Calculated properties

DFT-LDA run on SnPbSi2Te6 (P312) (remark: doubtful: the cell and its end members may not have kept one structure) finished: mixing energy relative to SnSiTe3 and PbSiTe3 in the P-31m structure = -5.088 meV/atom